Relaxed structures from a DFT study of GaMe3 adsorbed on bare rutile GeO2(110)

They can include metastable forms and reference structures, such as a clean host or a free molecule. Learned potentials proposed many of the starting structures, and made any amorphous part.

A slab (C3GaGe48H9O96), relaxed in r2SCAN+rVV10 with the first 72 atoms held:
157
Lattice="10.6193 0 0 3.3333 10.0826 0 0 0 33" pbc="T T F"
O 6.471 0.84 5
O 8.796 2.521 5
O 11.121 4.201 5
O 2.828 5.881 5
O 5.153 7.562 5
O 7.479 9.242 5
Ge 5.308 0 6.067
Ge 7.633 1.681 6.067
Ge 9.959 3.361 6.067
Ge 12.284 5.041 6.067
Ge 3.99 6.722 6.067
Ge 6.316 8.402 6.067
O 8.778 0.096 6.162
O 4.163 1.584 6.163
O 11.103 1.776 6.162
O 6.489 3.264 6.163
O 2.809 3.457 6.162
O 8.814 4.944 6.163
O 5.135 5.137 6.162
O 11.139 6.625 6.163
O 7.46 6.818 6.162
O 2.846 8.305 6.163
O 9.786 8.498 6.162
O 5.171 9.986 6.163
Ge 10.618 0 6.459
Ge 2.324 1.68 6.459
Ge 4.649 3.361 6.459
Ge 6.975 5.041 6.459
Ge 9.3 6.722 6.459
Ge 11.626 8.402 6.459
O 6.47 0.84 7.44
O 8.796 2.52 7.44
O 11.121 4.2 7.44
O 2.827 5.881 7.44
O 5.153 7.561 7.44
O 7.478 9.242 7.44
O 10.617 0 8.256
O 2.323 1.68 8.256
O 4.649 3.361 8.256
O 6.974 5.041 8.256
O 9.299 6.722 8.256
O 11.625 8.402 8.256
Ge 6.47 0.84 9.282
Ge 8.795 2.52 9.282
Ge 11.121 4.2 9.282
Ge 2.827 5.881 9.282
Ge 5.152 7.561 9.282
Ge 7.478 9.242 9.282
O 8.347 0.692 9.391
O 4.593 0.988 9.39
O 10.672 2.372 9.391
O 6.918 2.668 9.39
O 2.378 4.053 9.391
O 9.244 4.349 9.39
O 4.704 5.733 9.391
O 11.569 6.029 9.39
O 7.029 7.413 9.391
O 3.276 7.71 9.39
O 9.355 9.094 9.391
O 5.601 9.39 9.39
Ge 1.161 0.84 9.512
Ge 3.486 2.52 9.512
Ge 5.811 4.201 9.512
Ge 8.137 5.881 9.512
Ge 10.462 7.562 9.512
Ge 12.788 9.242 9.512
O 10.617 -0.001 10.677
O 2.323 1.68 10.677
O 4.649 3.36 10.677
O 6.974 5.041 10.677
O 9.3 6.721 10.677
O 11.625 8.402 10.677
O 8.802 2.52 11.247
O 2.825 5.883 11.234
O 7.472 9.241 11.246
O 6.474 0.836 11.251
O 11.147 4.213 11.262
O 5.128 7.545 11.259
Ge 7.635 1.685 12.41
Ge 9.974 3.376 12.392
Ge 6.3 8.386 12.39
Ge 8.638 10.078 12.411
O 8.741 0.154 12.549
O 4.205 1.524 12.536
O 11.066 1.821 12.548
O 6.531 3.205 12.539
O 2.783 3.49 12.544
O 8.85 4.895 12.536
Ge 1.709 5.072 12.482
O 5.113 5.172 12.548
O 11.16 6.586 12.539
Ge 3.948 6.684 12.476
O 7.424 6.866 12.54
O 9.743 8.555 12.539
O 5.201 9.936 12.544
Ge 10.615 0.001 12.616
Ge 2.329 1.681 12.616
Ge 6.976 5.037 12.64
Ge 9.299 6.722 12.64
O 2.875 8.278 12.55
Ge 11.625 8.395 12.624
Ge 4.649 3.362 12.652
O 6.472 0.839 13.674
O 8.799 2.524 13.664
O 11.111 4.191 13.662
O 2.825 5.887 13.703
O 5.158 7.57 13.654
O 7.474 9.239 13.664
O 10.615 0.008 14.513
O 2.336 1.673 14.472
O 4.671 3.329 14.502
O 6.992 5.029 14.494
O 9.29 6.72 14.496
O 11.607 8.407 14.475
Ge 8.795 2.521 15.448
Ge 11.133 4.204 15.438
Ge 5.147 7.548 15.424
Ge 6.471 0.835 15.46
Ge 7.481 9.24 15.451
O 4.707 5.801 15.737
Ge 12.765 9.203 15.745
O 5.63 9.348 15.736
O 8.328 0.728 15.764
Ge 1.2 0.862 15.76
O 4.63 0.932 15.785
O 10.636 2.398 15.755
O 6.963 2.6 15.791
O 2.312 4.054 15.754
Ge 5.804 4.223 15.846
O 9.291 4.28 15.778
O 11.567 5.958 15.768
O 6.988 7.477 15.77
O 3.352 7.717 15.799
O 9.327 9.142 15.771
Ge 3.482 2.541 15.855
Ge 8.135 5.875 15.864
Ge 10.459 7.521 15.852
Ge 2.834 5.866 16.114
O 10.612 0.021 16.936
O 2.319 1.645 16.926
O 4.629 3.396 16.937
O 6.982 5.029 16.941
O 9.28 6.732 16.948
O 11.657 8.386 16.909
C 2.837 5.879 18.05
H 2.524 4.902 18.413
H 3.85 6.069 18.404
H 12.761 6.649 18.384
H 5.646 7.938 18.354
H 6.144 9.627 18.568
Ga 3.654 9.515 18.693
C 5.458 8.854 18.922
H 11.846 9.378 19.233
C 12.69 9.844 19.743
H 9.177 0.838 19.79
H 5.663 8.639 19.97
H 12.776 9.454 20.756

A slab (C3GaGe48H9O96), relaxed in r2SCAN+rVV10 with the first 72 atoms held:
157
Lattice="10.6193 0 0 3.3333 10.0826 0 0 0 33" pbc="T T F"
O 6.471 0.84 5
O 8.796 2.521 5
O 11.121 4.201 5
O 2.828 5.881 5
O 5.153 7.562 5
O 7.479 9.242 5
Ge 5.308 0 6.067
Ge 7.633 1.681 6.067
Ge 9.959 3.361 6.067
Ge 12.284 5.041 6.067
Ge 3.99 6.722 6.067
Ge 6.316 8.402 6.067
O 8.778 0.096 6.162
O 4.163 1.584 6.163
O 11.103 1.776 6.162
O 6.489 3.264 6.163
O 2.809 3.457 6.162
O 8.814 4.944 6.163
O 5.135 5.137 6.162
O 11.139 6.625 6.163
O 7.46 6.818 6.162
O 2.846 8.305 6.163
O 9.786 8.498 6.162
O 5.171 9.986 6.163
Ge 10.618 0 6.459
Ge 2.324 1.68 6.459
Ge 4.649 3.361 6.459
Ge 6.975 5.041 6.459
Ge 9.3 6.722 6.459
Ge 11.626 8.402 6.459
O 6.47 0.84 7.44
O 8.796 2.52 7.44
O 11.121 4.2 7.44
O 2.827 5.881 7.44
O 5.153 7.561 7.44
O 7.478 9.242 7.44
O 10.617 0 8.256
O 2.323 1.68 8.256
O 4.649 3.361 8.256
O 6.974 5.041 8.256
O 9.299 6.722 8.256
O 11.625 8.402 8.256
Ge 6.47 0.84 9.282
Ge 8.795 2.52 9.282
Ge 11.121 4.2 9.282
Ge 2.827 5.881 9.282
Ge 5.152 7.561 9.282
Ge 7.478 9.242 9.282
O 8.347 0.692 9.391
O 4.593 0.988 9.39
O 10.672 2.372 9.391
O 6.918 2.668 9.39
O 2.378 4.053 9.391
O 9.244 4.349 9.39
O 4.704 5.733 9.391
O 11.569 6.029 9.39
O 7.029 7.413 9.391
O 3.276 7.71 9.39
O 9.355 9.094 9.391
O 5.601 9.39 9.39
Ge 1.161 0.84 9.512
Ge 3.486 2.52 9.512
Ge 5.811 4.201 9.512
Ge 8.137 5.881 9.512
Ge 10.462 7.562 9.512
Ge 12.788 9.242 9.512
O 10.617 -0.001 10.677
O 2.323 1.68 10.677
O 4.649 3.36 10.677
O 6.974 5.041 10.677
O 9.3 6.721 10.677
O 11.625 8.402 10.677
O 11.122 4.201 11.248
O 2.828 5.879 11.25
O 5.151 7.56 11.246
O 7.489 9.244 11.248
O 6.472 0.838 11.262
O 8.79 2.511 11.251
Ge 5.315 0.006 12.436
Ge 7.625 1.675 12.437
Ge 9.956 3.358 12.404
Ge 1.666 5.038 12.413
Ge 3.991 6.719 12.413
Ge 6.318 8.403 12.401
O 8.74 0.14 12.549
O 4.198 1.534 12.538
O 11.066 1.828 12.531
O 6.524 3.215 12.537
O 2.772 3.508 12.536
O 8.851 4.892 12.525
O 5.097 5.188 12.537
O 11.18 6.574 12.535
O 7.423 6.867 12.533
O 2.88 8.25 12.534
O 5.208 9.934 12.524
Ge 2.323 1.679 12.642
Ge 4.65 3.359 12.647
Ge 6.975 5.04 12.642
Ge 9.3 6.718 12.633
Ge 11.627 8.399 12.643
O 9.755 8.547 12.55
Ge 3.334 10.081 12.632
O 6.468 0.847 13.707
O 8.803 2.53 13.662
O 11.121 4.204 13.669
O 2.827 5.881 13.671
O 5.149 7.562 13.666
O 7.466 9.236 13.656
O 2.319 1.681 14.483
O 4.648 3.363 14.489
O 6.977 5.04 14.485
O 9.307 6.698 14.472
O 11.642 8.381 14.506
O 3.348 10.071 14.47
Ge 7.474 9.23 15.446
Ge 8.807 2.521 15.452
Ge 11.125 4.203 15.463
Ge 2.83 5.876 15.464
Ge 5.149 7.558 15.461
Ge 6.464 0.837 15.555
O 8.345 0.741 15.705
O 4.608 0.917 15.731
O 6.989 7.457 15.749
O 9.312 9.111 15.681
O 10.643 2.425 15.755
O 6.982 2.627 15.755
O 2.341 4.106 15.767
O 9.29 4.298 15.766
O 4.665 5.785 15.766
O 11.611 5.986 15.775
Ge 10.445 7.553 15.819
O 3.304 7.655 15.772
O 5.637 9.33 15.759
Ge 12.805 9.257 15.819
Ge 1.173 0.842 15.851
Ge 3.494 2.509 15.859
Ge 5.82 4.191 15.86
Ge 8.132 5.873 15.853
O 2.325 1.68 16.927
O 4.661 3.344 16.925
O 6.973 5.044 16.929
O 9.296 6.728 16.91
O 11.608 8.429 16.938
O 3.34 10.077 16.907
H 6.942 0.739 17.525
H 8.798 9.898 18.08
C 6.397 0.287 18.383
H 6.171 1.125 19.044
Ga 11.117 9.016 18.978
H 9.672 0.706 19.228
H 11.081 6.491 19.391
H 9.427 7.1 19.45
H 13.626 9.175 19.553
C 10.456 7.324 19.721
C 12.761 9.826 19.675
H 12.605 9.977 20.748
H 10.534 7.382 20.81

A slab (C3GaGe48H9O96), relaxed in r2SCAN+rVV10 with the first 72 atoms held:
157
Lattice="10.6193 0 0 3.3333 10.0826 0 0 0 33" pbc="T T F"
O 6.471 0.84 5
O 8.796 2.521 5
O 11.121 4.201 5
O 2.828 5.881 5
O 5.153 7.562 5
O 7.479 9.242 5
Ge 5.308 0 6.067
Ge 7.633 1.681 6.067
Ge 9.959 3.361 6.067
Ge 12.284 5.041 6.067
Ge 3.99 6.722 6.067
Ge 6.316 8.402 6.067
O 8.778 0.096 6.162
O 4.163 1.584 6.163
O 11.103 1.776 6.162
O 6.489 3.264 6.163
O 2.809 3.457 6.162
O 8.814 4.944 6.163
O 5.135 5.137 6.162
O 11.139 6.625 6.163
O 7.46 6.818 6.162
O 2.846 8.305 6.163
O 9.786 8.498 6.162
O 5.171 9.986 6.163
Ge 10.618 0 6.459
Ge 2.324 1.68 6.459
Ge 4.649 3.361 6.459
Ge 6.975 5.041 6.459
Ge 9.3 6.722 6.459
Ge 11.626 8.402 6.459
O 6.47 0.84 7.44
O 8.796 2.52 7.44
O 11.121 4.2 7.44
O 2.827 5.881 7.44
O 5.153 7.561 7.44
O 7.478 9.242 7.44
O 10.617 0 8.256
O 2.323 1.68 8.256
O 4.649 3.361 8.256
O 6.974 5.041 8.256
O 9.299 6.722 8.256
O 11.625 8.402 8.256
Ge 6.47 0.84 9.282
Ge 8.795 2.52 9.282
Ge 11.121 4.2 9.282
Ge 2.827 5.881 9.282
Ge 5.152 7.561 9.282
Ge 7.478 9.242 9.282
O 8.347 0.692 9.391
O 4.593 0.988 9.39
O 10.672 2.372 9.391
O 6.918 2.668 9.39
O 2.378 4.053 9.391
O 9.244 4.349 9.39
O 4.704 5.733 9.391
O 11.569 6.029 9.39
O 7.029 7.413 9.391
O 3.276 7.71 9.39
O 9.355 9.094 9.391
O 5.601 9.39 9.39
Ge 1.161 0.84 9.512
Ge 3.486 2.52 9.512
Ge 5.811 4.201 9.512
Ge 8.137 5.881 9.512
Ge 10.462 7.562 9.512
Ge 12.788 9.242 9.512
O 10.617 -0.001 10.677
O 2.323 1.68 10.677
O 4.649 3.36 10.677
O 6.974 5.041 10.677
O 9.3 6.721 10.677
O 11.625 8.402 10.677
O 8.797 2.517 11.246
O 6.473 0.836 11.251
O 11.123 4.196 11.251
O 2.827 5.879 11.253
O 5.154 7.559 11.251
O 7.48 9.242 11.253
Ge 5.309 0 12.42
Ge 7.632 1.679 12.415
Ge 9.959 3.361 12.415
Ge 12.283 5.039 12.419
Ge 3.991 6.718 12.414
Ge 6.318 8.399 12.414
O 8.746 0.145 12.545
O 4.2 1.531 12.529
O 11.066 1.822 12.545
O 6.524 3.213 12.532
O 2.773 3.507 12.538
O 8.851 4.894 12.532
O 5.098 5.188 12.537
O 11.176 6.573 12.529
O 7.424 6.868 12.537
O 2.885 8.252 12.531
O 9.749 8.548 12.538
O 5.208 9.931 12.531
Ge 2.326 1.678 12.637
Ge 4.65 3.358 12.644
Ge 6.975 5.039 12.644
Ge 9.301 6.719 12.644
Ge 11.625 8.398 12.636
Ge 3.335 10.077 12.639
O 6.463 0.839 13.675
O 8.79 2.528 13.656
O 11.123 4.207 13.674
O 2.829 5.885 13.676
O 5.152 7.561 13.673
O 7.473 9.242 13.676
O 2.338 1.666 14.476
O 4.652 3.356 14.486
O 6.972 5.043 14.486
O 9.302 6.716 14.486
O 11.633 8.382 14.476
O 3.354 10.05 14.496
Ge 6.477 0.832 15.482
Ge 8.799 2.515 15.451
Ge 11.126 4.191 15.48
Ge 2.829 5.879 15.471
Ge 5.156 7.556 15.467
Ge 7.478 9.239 15.472
O 8.325 0.728 15.673
O 10.644 2.405 15.675
O 6.966 2.611 15.74
O 9.284 4.286 15.74
Ge 1.169 0.848 15.826
O 4.635 0.927 15.769
O 2.349 4.097 15.759
O 4.666 5.784 15.766
O 11.613 5.97 15.768
O 6.992 7.465 15.767
O 3.32 7.665 15.781
O 9.321 9.135 15.758
Ge 12.776 9.234 15.824
O 5.628 9.333 15.782
Ge 3.498 2.516 15.857
Ge 5.819 4.193 15.859
Ge 8.141 5.871 15.859
Ge 10.461 7.548 15.856
O 10.567 0.066 16.933
O 2.329 1.666 16.912
O 4.659 3.353 16.927
O 6.98 5.032 16.927
O 9.303 6.709 16.927
O 11.636 8.39 16.911
H 7.399 1.874 18.135
H 9.831 3.626 18.143
H 7.49 0.07 18.197
H 11.512 2.969 18.212
C 7.822 1.006 18.651
C 10.517 2.948 18.66
Ga 9.808 1.091 18.827
H 7.405 1.033 19.663
H 10.616 3.345 19.676
H 3.067 8.869 19.797
H 4.518 9.894 19.789
C 3.443 9.878 19.975
H 10.564 0.036 21.028

A slab (C3GaGe48H9O96), relaxed in r2SCAN+rVV10 with the first 72 atoms held:
157
Lattice="10.6193 0 0 3.3333 10.0826 0 0 0 33" pbc="T T F"
O 6.471 0.84 5
O 8.796 2.521 5
O 11.121 4.201 5
O 2.828 5.881 5
O 5.153 7.562 5
O 7.479 9.242 5
Ge 5.308 0 6.067
Ge 7.633 1.681 6.067
Ge 9.959 3.361 6.067
Ge 12.284 5.041 6.067
Ge 3.99 6.722 6.067
Ge 6.316 8.402 6.067
O 8.778 0.096 6.162
O 4.163 1.584 6.163
O 11.103 1.776 6.162
O 6.489 3.264 6.163
O 2.809 3.457 6.162
O 8.814 4.944 6.163
O 5.135 5.137 6.162
O 11.139 6.625 6.163
O 7.46 6.818 6.162
O 2.846 8.305 6.163
O 9.786 8.498 6.162
O 5.171 9.986 6.163
Ge 10.618 0 6.459
Ge 2.324 1.68 6.459
Ge 4.649 3.361 6.459
Ge 6.975 5.041 6.459
Ge 9.3 6.722 6.459
Ge 11.626 8.402 6.459
O 6.47 0.84 7.44
O 8.796 2.52 7.44
O 11.121 4.2 7.44
O 2.827 5.881 7.44
O 5.153 7.561 7.44
O 7.478 9.242 7.44
O 10.617 0 8.256
O 2.323 1.68 8.256
O 4.649 3.361 8.256
O 6.974 5.041 8.256
O 9.299 6.722 8.256
O 11.625 8.402 8.256
Ge 6.47 0.84 9.282
Ge 8.795 2.52 9.282
Ge 11.121 4.2 9.282
Ge 2.827 5.881 9.282
Ge 5.152 7.561 9.282
Ge 7.478 9.242 9.282
O 8.347 0.692 9.391
O 4.593 0.988 9.39
O 10.672 2.372 9.391
O 6.918 2.668 9.39
O 2.378 4.053 9.391
O 9.244 4.349 9.39
O 4.704 5.733 9.391
O 11.569 6.029 9.39
O 7.029 7.413 9.391
O 3.276 7.71 9.39
O 9.355 9.094 9.391
O 5.601 9.39 9.39
Ge 1.161 0.84 9.512
Ge 3.486 2.52 9.512
Ge 5.811 4.201 9.512
Ge 8.137 5.881 9.512
Ge 10.462 7.562 9.512
Ge 12.788 9.242 9.512
O 10.617 -0.001 10.677
O 2.323 1.68 10.677
O 4.649 3.36 10.677
O 6.974 5.041 10.677
O 9.3 6.721 10.677
O 11.625 8.402 10.677
O 8.797 2.517 11.246
O 6.473 0.836 11.251
O 11.124 4.196 11.25
O 2.827 5.879 11.252
O 5.154 7.559 11.25
O 7.48 9.242 11.253
Ge 5.309 0 12.421
Ge 7.631 1.679 12.416
Ge 9.959 3.361 12.414
Ge 12.283 5.039 12.419
Ge 3.992 6.718 12.414
Ge 6.318 8.399 12.414
O 8.746 0.145 12.545
O 4.2 1.532 12.529
O 11.066 1.822 12.545
O 6.524 3.213 12.532
O 2.773 3.507 12.538
O 8.851 4.894 12.531
O 5.098 5.188 12.537
O 11.177 6.572 12.528
O 7.424 6.868 12.537
O 2.885 8.252 12.531
O 9.749 8.547 12.538
O 5.208 9.931 12.531
Ge 2.326 1.678 12.637
Ge 4.65 3.358 12.644
Ge 6.975 5.039 12.644
Ge 9.301 6.719 12.643
Ge 11.626 8.398 12.636
Ge 3.335 10.077 12.639
O 6.462 0.84 13.675
O 8.79 2.528 13.655
O 11.123 4.207 13.673
O 2.828 5.885 13.675
O 5.153 7.561 13.673
O 7.472 9.242 13.676
O 2.339 1.665 14.476
O 4.652 3.356 14.486
O 6.973 5.043 14.486
O 9.303 6.715 14.485
O 11.633 8.381 14.474
O 3.355 10.05 14.495
Ge 6.477 0.831 15.484
Ge 8.8 2.515 15.451
Ge 11.127 4.191 15.479
Ge 2.829 5.879 15.471
Ge 5.156 7.556 15.467
Ge 7.478 9.239 15.472
O 8.326 0.728 15.67
O 10.645 2.405 15.675
O 6.966 2.611 15.739
O 9.285 4.286 15.741
Ge 1.169 0.848 15.825
O 4.634 0.927 15.769
O 2.349 4.097 15.758
O 4.666 5.783 15.766
O 11.613 5.97 15.767
O 6.992 7.465 15.766
O 3.32 7.665 15.78
O 9.321 9.134 15.757
Ge 12.776 9.234 15.821
O 5.628 9.333 15.782
Ge 3.498 2.516 15.857
Ge 5.819 4.192 15.859
Ge 8.141 5.87 15.859
Ge 10.46 7.547 15.855
O 10.565 0.066 16.932
O 2.328 1.666 16.912
O 4.659 3.353 16.927
O 6.98 5.032 16.926
O 9.303 6.709 16.927
O 11.636 8.39 16.909
H 7.393 1.878 18.128
H 9.826 3.617 18.147
H 7.479 0.071 18.167
H 11.505 2.96 18.225
C 7.808 1.001 18.635
C 10.507 2.935 18.666
Ga 9.796 1.078 18.821
H 7.386 1.016 19.645
H 10.599 3.328 19.684
H 3.056 8.848 19.768
H 4.496 9.887 19.809
C 3.417 9.858 19.971
H 13.845 10.081 21.023

A slab (C3GaGe48H9O96), relaxed in r2SCAN+rVV10 with the first 72 atoms held:
157
Lattice="10.6193 0 0 3.3333 10.0826 0 0 0 33" pbc="T T F"
O 6.471 0.84 5
O 8.796 2.521 5
O 11.121 4.201 5
O 2.828 5.881 5
O 5.153 7.562 5
O 7.479 9.242 5
Ge 5.308 0 6.067
Ge 7.633 1.681 6.067
Ge 9.959 3.361 6.067
Ge 12.284 5.041 6.067
Ge 3.99 6.722 6.067
Ge 6.316 8.402 6.067
O 8.778 0.096 6.162
O 4.163 1.584 6.163
O 11.103 1.776 6.162
O 6.489 3.264 6.163
O 2.809 3.457 6.162
O 8.814 4.944 6.163
O 5.135 5.137 6.162
O 11.139 6.625 6.163
O 7.46 6.818 6.162
O 2.846 8.305 6.163
O 9.786 8.498 6.162
O 5.171 9.986 6.163
Ge 10.618 0 6.459
Ge 2.324 1.68 6.459
Ge 4.649 3.361 6.459
Ge 6.975 5.041 6.459
Ge 9.3 6.722 6.459
Ge 11.626 8.402 6.459
O 6.47 0.84 7.44
O 8.796 2.52 7.44
O 11.121 4.2 7.44
O 2.827 5.881 7.44
O 5.153 7.561 7.44
O 7.478 9.242 7.44
O 10.617 0 8.256
O 2.323 1.68 8.256
O 4.649 3.361 8.256
O 6.974 5.041 8.256
O 9.299 6.722 8.256
O 11.625 8.402 8.256
Ge 6.47 0.84 9.282
Ge 8.795 2.52 9.282
Ge 11.121 4.2 9.282
Ge 2.827 5.881 9.282
Ge 5.152 7.561 9.282
Ge 7.478 9.242 9.282
O 8.347 0.692 9.391
O 4.593 0.988 9.39
O 10.672 2.372 9.391
O 6.918 2.668 9.39
O 2.378 4.053 9.391
O 9.244 4.349 9.39
O 4.704 5.733 9.391
O 11.569 6.029 9.39
O 7.029 7.413 9.391
O 3.276 7.71 9.39
O 9.355 9.094 9.391
O 5.601 9.39 9.39
Ge 1.161 0.84 9.512
Ge 3.486 2.52 9.512
Ge 5.811 4.201 9.512
Ge 8.137 5.881 9.512
Ge 10.462 7.562 9.512
Ge 12.788 9.242 9.512
O 10.617 -0.001 10.677
O 2.323 1.68 10.677
O 4.649 3.36 10.677
O 6.974 5.041 10.677
O 9.3 6.721 10.677
O 11.625 8.402 10.677
O 8.793 2.523 11.241
O 2.826 5.876 11.244
O 5.153 7.56 11.248
O 7.484 9.242 11.246
O 6.492 0.862 11.261
O 11.093 4.186 11.26
Ge 5.325 0.013 12.391
Ge 12.265 5.029 12.389
Ge 3.983 6.722 12.407
Ge 6.316 8.409 12.407
O 8.749 0.129 12.545
O 4.197 1.533 12.534
Ge 7.678 1.708 12.482
O 11.08 1.813 12.545
Ge 9.917 3.325 12.482
O 2.772 3.506 12.531
O 5.097 5.196 12.549
O 11.174 6.576 12.532
O 7.415 6.871 12.546
O 2.886 8.247 12.54
O 9.75 8.55 12.531
O 5.213 9.93 12.54
Ge 10.615 0.003 12.649
Ge 2.322 1.678 12.64
O 6.511 3.233 12.556
Ge 4.644 3.36 12.617
O 8.837 4.912 12.555
Ge 6.976 5.039 12.628
Ge 9.3 6.726 12.613
Ge 11.627 8.402 12.639
O 6.457 0.834 13.659
O 8.796 2.52 13.711
O 11.132 4.21 13.658
O 2.822 5.878 13.661
O 5.154 7.564 13.664
O 7.482 9.24 13.666
O 2.334 1.677 14.494
O 4.622 3.36 14.472
O 6.964 5.06 14.521
O 9.304 6.75 14.468
O 11.626 8.389 14.493
O 3.346 10.06 14.496
Ge 6.471 0.852 15.435
Ge 11.114 4.2 15.433
Ge 2.823 5.883 15.448
Ge 5.146 7.569 15.444
Ge 7.477 9.245 15.453
O 6.901 2.624 15.731
O 9.299 4.349 15.73
O 4.684 5.776 15.74
Ge 8.2 5.886 15.742
O 8.265 0.71 15.75
Ge 1.148 0.867 15.845
O 4.627 0.94 15.766
O 10.681 2.453 15.753
O 2.346 4.114 15.768
Ge 5.78 4.155 15.753
O 11.603 5.981 15.761
O 6.988 7.446 15.79
O 3.318 7.649 15.78
O 9.308 9.146 15.765
O 5.643 9.332 15.778
Ge 12.767 9.263 15.844
Ge 3.471 2.514 15.867
Ge 10.473 7.578 15.863
Ge 8.796 2.518 16.066
O 10.601 0.022 16.924
O 2.331 1.664 16.946
O 4.645 3.393 16.926
O 6.992 5.023 16.935
O 9.27 6.736 16.919
O 11.638 8.39 16.945
C 8.805 2.501 18.001
H 9.342 1.607 18.314
H 4.644 7.28 18.341
H 7.78 2.477 18.371
H 9.31 3.392 18.367
H 4.145 5.579 18.453
Ga 6.646 5.704 18.657
C 4.823 6.332 18.857
H 9.088 5.723 19.225
C 8.185 5.566 19.813
H 4.599 6.494 19.911
H 8.218 4.578 20.276
H 8.127 6.315 20.603

A slab (C3GaGe48H9O96), relaxed in r2SCAN+rVV10 with the first 72 atoms held:
157
Lattice="10.6193 0 0 3.3333 10.0826 0 0 0 33" pbc="T T F"
O 6.471 0.84 5
O 8.796 2.521 5
O 11.121 4.201 5
O 2.828 5.881 5
O 5.153 7.562 5
O 7.479 9.242 5
Ge 5.308 0 6.067
Ge 7.633 1.681 6.067
Ge 9.959 3.361 6.067
Ge 12.284 5.041 6.067
Ge 3.99 6.722 6.067
Ge 6.316 8.402 6.067
O 8.778 0.096 6.162
O 4.163 1.584 6.163
O 11.103 1.776 6.162
O 6.489 3.264 6.163
O 2.809 3.457 6.162
O 8.814 4.944 6.163
O 5.135 5.137 6.162
O 11.139 6.625 6.163
O 7.46 6.818 6.162
O 2.846 8.305 6.163
O 9.786 8.498 6.162
O 5.171 9.986 6.163
Ge 10.618 0 6.459
Ge 2.324 1.68 6.459
Ge 4.649 3.361 6.459
Ge 6.975 5.041 6.459
Ge 9.3 6.722 6.459
Ge 11.626 8.402 6.459
O 6.47 0.84 7.44
O 8.796 2.52 7.44
O 11.121 4.2 7.44
O 2.827 5.881 7.44
O 5.153 7.561 7.44
O 7.478 9.242 7.44
O 10.617 0 8.256
O 2.323 1.68 8.256
O 4.649 3.361 8.256
O 6.974 5.041 8.256
O 9.299 6.722 8.256
O 11.625 8.402 8.256
Ge 6.47 0.84 9.282
Ge 8.795 2.52 9.282
Ge 11.121 4.2 9.282
Ge 2.827 5.881 9.282
Ge 5.152 7.561 9.282
Ge 7.478 9.242 9.282
O 8.347 0.692 9.391
O 4.593 0.988 9.39
O 10.672 2.372 9.391
O 6.918 2.668 9.39
O 2.378 4.053 9.391
O 9.244 4.349 9.39
O 4.704 5.733 9.391
O 11.569 6.029 9.39
O 7.029 7.413 9.391
O 3.276 7.71 9.39
O 9.355 9.094 9.391
O 5.601 9.39 9.39
Ge 1.161 0.84 9.512
Ge 3.486 2.52 9.512
Ge 5.811 4.201 9.512
Ge 8.137 5.881 9.512
Ge 10.462 7.562 9.512
Ge 12.788 9.242 9.512
O 10.617 -0.001 10.677
O 2.323 1.68 10.677
O 4.649 3.36 10.677
O 6.974 5.041 10.677
O 9.3 6.721 10.677
O 11.625 8.402 10.677
O 6.471 0.841 11.248
O 8.793 2.522 11.25
O 11.119 4.2 11.246
O 2.832 5.892 11.248
O 5.15 7.565 11.262
O 7.467 9.241 11.251
Ge 7.63 1.683 12.413
Ge 9.956 3.363 12.413
Ge 12.285 5.044 12.401
Ge 3.998 6.727 12.436
Ge 6.308 8.396 12.436
Ge 8.637 10.081 12.404
O 8.742 0.151 12.534
O 4.2 1.534 12.532
O 11.061 1.828 12.533
O 6.525 3.213 12.537
O 2.771 3.509 12.524
O 8.85 4.894 12.537
O 5.098 5.187 12.537
O 11.174 6.575 12.533
O 7.424 6.868 12.537
O 9.746 8.551 12.525
O 5.201 9.937 12.549
Ge 10.615 0.003 12.643
Ge 2.322 1.683 12.632
Ge 4.647 3.362 12.642
Ge 6.973 5.043 12.647
Ge 9.298 6.723 12.643
O 2.882 8.262 12.55
Ge 11.621 8.404 12.634
O 6.473 0.839 13.669
O 8.795 2.52 13.671
O 11.12 4.197 13.666
O 2.818 5.872 13.656
O 5.159 7.558 13.706
O 7.488 9.247 13.663
O 10.602 0.024 14.506
O 2.318 1.7 14.47
O 4.647 3.358 14.483
O 6.975 5.041 14.489
O 9.299 6.726 14.485
O 11.604 8.418 14.472
Ge 2.814 5.883 15.446
Ge 6.473 0.844 15.464
Ge 8.791 2.526 15.464
Ge 11.117 4.199 15.461
Ge 7.481 9.253 15.453
Ge 5.147 7.558 15.552
O 4.641 5.771 15.732
O 11.598 5.978 15.749
O 3.279 7.666 15.679
O 5.646 9.373 15.709
O 8.318 0.746 15.775
Ge 1.18 0.853 15.819
O 4.634 0.945 15.755
O 10.629 2.418 15.772
O 6.957 2.617 15.766
O 2.332 4.107 15.758
O 9.281 4.297 15.765
O 7.009 7.487 15.756
O 9.32 9.155 15.766
Ge 12.774 9.229 15.818
Ge 3.492 2.533 15.851
Ge 5.803 4.213 15.859
Ge 8.13 5.894 15.86
Ge 10.453 7.561 15.853
O 2.32 1.692 16.906
O 4.649 3.364 16.927
O 6.962 5.059 16.926
O 9.301 6.72 16.929
O 11.63 8.397 16.91
O 3.351 10.06 16.937
H 5.201 8.01 17.535
H 3.837 6.928 18.086
C 4.582 7.66 18.392
Ga 3.754 9.413 18.976
H 5.293 7.176 19.064
H 2.714 0.535 19.215
H 8.643 0.13 19.37
H 12.008 8.451 19.456
H 1.396 1.65 19.552
C 1.728 0.618 19.669
C 12.556 9.354 19.716
H 1.827 0.417 20.74
H 12.632 9.426 20.804
